DFT results

Hf3In5 (Pmmm) by SevenNet-l3i5 (machine-learned potential) (remark: without LO-TO splitting) → highest Γ-point phonon frequency 131 1/cm
YSc₂In₂N₅ (I4/mmm) by PBEsol (remark: without LO-TO splitting) → highest Γ-point phonon frequency 604 1/cm
PuNi₃ (Pm3̄m) by SevenNet-l3i5 (machine-learned potential) (remark: without LO-TO splitting) → highest Γ-point phonon frequency 228 1/cm
IrNi₂Si₄ (R3̄m) by GFN1-xTB (tight binding) (remark: without LO-TO splitting) → highest Γ-point phonon frequency 339 1/cm
SrGaSiH (P3m1), -2.4% biaxial strain in the (10-10) plane by PBEsol (remark: without LO-TO splitting) → highest Γ-point phonon frequency 1120 1/cm
Li₂MgF₄ (Cmmm) by PET-MAD-S 1.6+D3(BJ) (machine-learned potential) (remark: without LO-TO splitting) → highest Γ-point phonon frequency 585 1/cm
Sc₃As₂S (P3̄m1) by PBEsol (remark: without LO-TO splitting) → highest Γ-point phonon frequency 304 1/cm
VMoPd8 (P4/m) by SevenNet-0 (machine-learned potential) (remark: without LO-TO splitting) → highest Γ-point phonon frequency 186 1/cm
CaRhAs (P42/mmc) by SevenNet-l3i5 (machine-learned potential) (remark: without LO-TO splitting) → highest Γ-point phonon frequency 376 1/cm
Ba2ZrSnO6 (P4/mmm) by SevenNet-l3i5 (machine-learned potential) (remark: without LO-TO splitting) → highest Γ-point phonon frequency 672 1/cm
IrAu₅ (Cmmm) by SevenNet-0 (machine-learned potential) (remark: without LO-TO splitting) → highest Γ-point phonon frequency 120 1/cm
Hf₂VIn (P4/mmm) by N12 (remark: without LO-TO splitting) → highest Γ-point phonon frequency 232 1/cm
Ba3SnO5 (P-43m) by rigid-ion Morse (force field) (remark: without LO-TO splitting) → highest Γ-point phonon frequency 781 1/cm
Rh₆PdPt (Cmmm) by MACE-MPA-0 (machine-learned potential) (remark: without LO-TO splitting) → highest Γ-point phonon frequency 225 1/cm
Ag₈Ge (I4/mmm) by PBEsol (remark: without LO-TO splitting) → highest Γ-point phonon frequency 152 1/cm
Ti2PtNiSi2 (R3m) by PBEsol (remark: without LO-TO splitting) → highest Γ-point phonon frequency 343 1/cm